Calculated properties

| compound | case | theory | remark | result |
|---|---|---|---|---|
| amorphous Al2O3 with 7.2 OH per nm² | reaction [C2H5S2]* + MoO2Cl2 → Cl* + [C2H5S2]MoO2Cl at a full inhibitor layer of 1,2-ethanedithiol (bound by ethanedithiol + OH* → C2H5S2* + H2O; 2.7 per nm²), 1.11 nm² cell, gas at 10 Pa | transition-state theory on rev-vdW-DF2//r2SCAN+rVV10 | not checked against measurements; in the adsorbed product the ligand only bridges to the surface; one patch of a glass that a learned potential made; the separated products may be too high; the slab has a lower form; with estimated vibrations | Arrhenius desorption energy E_des of the gaseous product, T = 400 °C 0.98 eV; log10 k_des (k_des in s⁻¹) for the gaseous product at 400 °C 12.7 |
| reaction of a surface-bound acac ligand with one O adatom yielding surface-bound CH3C(O)CC(CH3)O and OH on the (110) face of Mo | acac: acetylacetonate | r2SCAN+rVV10//rev-vdW-DF2 | not checked against measurements | Δ_rE for separately adsorbed species 0.63 eV |
| the gas-phase reaction Zn(iPr-amd)(C2H5) → ZnH(iPr-amd) + C2H4 | iPr-amd: N,N'-diisopropylacetamidinate | optB88-vdW//PBE0-D3(BJ) | the same calculation in ωB97M-V missed its lab check on main-group barriers | ΔH‡ at 298 K for one step 176.3 kJ/mol |
| cluster of 5 Mo atoms on Al(111) | unreacted on the surface | r2SCAN+rVV10 | this method missed its lab check; rests on an intact structure that is metastable against reacting with the surface | energy of the heaped or upright form less the flat-lying form 0.11 eV |
| amorphous In-Ga-Zn-O (In:Ga:Zn = 2:2:1) | O atom (bonded to 4 In; 3.74 Å from the defect) at interstitial H (charge +1; as a hydroxyl; nearest metals Zn at 2.5 Å, Zn at 2.6 Å, Ga at 2.7 Å, In at 2.7 Å and In at 2.9 Å) | DFT (r2SCAN) | such values missed their lab check; a learned potential made the glass | nuclear quadrupole coupling constant C_Q of ¹⁷O -2.06 MHz; EFG asymmetry parameter η 0.84 |
| amorphous In-Ga-Zn-O (In:Ga:Zn = 1:3:6) | O atom (bonded to 3 Ga and 1 Zn at 1.84 to 2.34 Å), pristine structure from quench run 1 | r2SCAN with semicore states | such values missed their lab check; a learned potential made the glass; the sign means little, as η is near 1 | nuclear quadrupole coupling constant C_Q of ¹⁷O 2.34 MHz |
| α-cristobalite SiO2(101) with 4.9 Si-H per nm² | reaction Si-H* + SiMe3(NMe2) → Si-NMe2* + SiHMe3 (SiMe3(NMe2) = (dimethylamino)trimethylsilane), 1.63 nm² cell, gas at 10 Pa | transition-state theory on r2SCAN+rVV10 | this method missed its lab check on sticking probabilities | Arrhenius parameter E_a for the rate constant from the adsorbed state at 250 °C 1.42 eV; log10(A / s⁻¹) for the reaction from the adsorbed state at 250 °C 10.1; log10 of the rate constant from the adsorbed state in s⁻¹ at 250 °C -3.7; log k_b (base 10, backward reaction, s⁻¹) at 250 °C -6.3; log10 of the fraction of impinging molecules that react at 250 °C -17.6 |
| gas-phase reaction GaCpCl2 → GaCl2 + Cp | - | a collision-limit estimate on PBE0-D3(BJ) | not checked against measurements | log10 k_∞ (s⁻¹), upper bound, 200 °C -8.2; log10 k_∞ (s⁻¹), upper bound, 300 °C -3.4; log10 k_∞ (s⁻¹), upper bound, 400 °C 0.0 |